Task: estimate the transition-state theory on optB88-vdW//r2SCAN+rVV10 result for the reaction C6H13S* → C6H12 + S* + H* at a full inhibitor layer of hexanethiol (bound by HexSH + OH* → C6H13S* + H2O; 4.2 per nm²) on amorphous HfO2 with 6.7 OH per 100 Å² of surface (in-plane cell area 1.19 nm²) (remark: r2SCAN+rVV10 missed its lab check on layers' densities and losses; one patch of a glass that a learned potential made; with estimated vibrations).
Answer: log10 of the rate constant of the forward reaction in s⁻¹ (250 °C) -6.1

Task: estimate the HSE06 ΔSCF on r2SCAN+rVV10 geometries result for a C atom (bonded to 3 H and O; one of 4 alike) of intact adsorbed Hf(OMe)4 on dried amorphous SiO2, with strained, exposed Si and 1.4 free OH per nm² (coverage 0.69 per nm²) (remark: its lab check passed, but had no case like this; one small patch, and a learned potential made the glass; the surface is metastable, as it has a lower form; at best metastable, as a reacted form is lower).
Answer: core-level C 1s binding energy (from the vacuum level of the adsorbate-free surface, calibrated to one measured line) 292.83 eV

Task: estimate the rev-vdW-DF2 result for the band of the symmetric C-H stretch of CH3 bonded to Si (one mode per cell) at the reacting site after the step SiH3CH3(g) → SiH2CH3* + H* (at an adatom and the nearest rest atom (bare Si and bare Si)) on clean Si(111)-2×2 with adatoms (1.5 nm² per periodic cell) (remark: not checked against measurements; the product may have lower forms).
Answer: infrared intensity (per cell, field normal to the surface) 1.9 km/mol

Task: estimate the r²SCAN result for a Zn atom (bonded to 4 O; 1.94 Å from the defect) at an O vacancy (charge +2; the missing O was bonded to 2 In and 2 Zn; nearest metals Zn at 1.9 Å, Zn at 2.3 Å, In at 2.3 Å, In at 3.0 Å and Zn at 3.3 Å) in low-density a-InGaZnO4 model with ρ = 4.75 g·cm⁻³ (remark: not checked against measurements; a learned potential made the glass; the structure isn't a minimum in HSE06; includes a lasting rearrangement of the glass; without the cell's charged background, about 0.2 eV higher per unit of positive charge; with the core hole its sign may differ).
Answer: initial-state Zn 1s binding-energy shift (relative to its element's mean in the defect-free film) 0.30 eV and initial-state Zn 1s binding-energy shift (relative to the same atom without the defect) 0.16 eV

Q: What does r2SCAN-D4//ωB97X-D3(BJ) give for gaseous Ti(NEtMe) (name: (ethylmethylamido)titanium) (remark: not checked against measurements)?
A: The anion vertical detachment energy is 0.52 eV.

Task: estimate the PBEsol + Landauer transport result for H interstitial at the asymmetric 70° (10 -6 -4 1)/(8 -6 -2 -9) grain boundary in hcp Ru (site 14 of 112, sorted from most to least stable with an ML potential, 0.99 solute atoms nm⁻²) (remark: the same calculation in r2SCAN missed its lab check on pure metals' clean boundaries).
Answer: specific resistance added to the clean boundary's 0.009 fΩ m², specific resistance 0.771 fΩ m², mean electron reflection probability (incident from the (10 -6 -4 1) grain) 51.9 %, mean electron reflection probability (incident from the (8 -6 -2 -9) grain) 57.7 % and Landauer conductance per area 0.7102 ×10¹⁵ S/m²

Task: estimate the ωB97M-V//ωB97X-D3(BJ) result for the gas-phase dissociative ionization e⁻ + InH3(py) → InH2(py) + H⁺ + 2 e⁻ (py: pyridine) (remark: not checked against measurements).
Answer: thermochemical threshold energy at 0 K 16.63 eV

Task: estimate the harmonic transition-state theory on r2SCAN+rVV10//rev-vdW-DF2 result for the reaction Al(N(CH3)2)2(Me-amd)* → Al(N(CH3)2)(Me-amd)* + N(CH3)2* on Al/Co-terminated CoAl(110) (Me-amd: N,N'-dimethylacetamidinate) (remark: the same calculation in rev-vdW-DF2 missed its lab check on barriers; the program warned about an electronic state; a lower path, on which other bonds change too, may exist; the slab's lower magnetic state isn't used).
Answer: log10 of the forward rate constant in s⁻¹ (200 °C) 7.5, log10 of the forward rate constant in s⁻¹ (300 °C) 8.3, log10 of the forward rate constant in s⁻¹ (400 °C) 8.9, log10 of the backward rate constant in s⁻¹ (300 °C, per site at unit coverages) 0.3 and log10 of the reaction probability per collision from the gas (300 °C) 0.0

Q: What does r²SCAN give for Si solute atom at the Σ3 (111) symmetric tilt grain boundary about [1-10] in fcc Cu (solute swapped for a Cu atom 2.1 Å from the plane of the boundary, one per 0.66 nm² of boundary area) (remark: this method missed its lab check)?
A: The segregation energy from a substitutional site in bulk Cu (negative if bound) is 0.01 eV.